DFT results

## Ge5Si(010) surface (space group Imm2, No. 44), slab thickness 12.1 Å, H-passivated
PBE results
EA: 3.78 eV

## ordered Ge0.5Si0.5O2(110) surface (space group C222_1, No. 20), t_film = 10.0 Å
PBE0@PBE results
EA: 3.34 eV